Computed values

At the r2SCAN+D4 level, Mo₄P₃Te₂ [R3̄m] shows a shear modulus μ of 54 GPa and an elastic modulus of 131 GPa.

At the r2SCAN+rVV10 level, the (100) facet of TlLaTeSe [F4̄3m] shows a surface formation energy of 0.4 J/m2.

At the r²SCAN level, Nb₂O₃N [Imm2] shows a polarised reflectance contrast ΔR at 633 nm of 31 points, an avg. imaginary dielectric constant from band-to-band transitions (800–2500 nm) of 6.9, a volume-normalized absorption cross-section of a small spherical particle in water, averaged over λ = 700–1350 nm of 15.3 μm² per μm³ and a volume-normalized absorption cross-section of a small spherical particle in water, averaged over λ = 400–700 nm of 9.0 μm² per μm³.

According to r²SCAN, the (111) surface of Cs2NaFeF6 [Fm-3m] has an IP of 5.0 eV.

At the r²SCAN level, LiPtIn₂ [Fm3̄m] shows a magnetic moment per atom of 0.0 μ_B/atom.

At the r²SCAN level, the (001) facet of Ag₂ZnIn₇ [I4/mmm] shows a work function Φ of 4.1 eV.

At the HSE06 level, AgAlGe₂P₄ [I4̄2m] shows a magnetic moment per atom of 0.0 μ_B/atom.

At the r²SCAN level, ScTi2W2MoC6 [R3m] shows an E_form of -0.5 eV per atom.